When the (1 1 0) surface of zinc-blende CdS (space group F-43m) (4.2 Å film) is calculated with PBE, the electron affinity is 3.91 eV. When CdS (P63mc) is measured, the electron affinity is 4.5 eV (approximate value).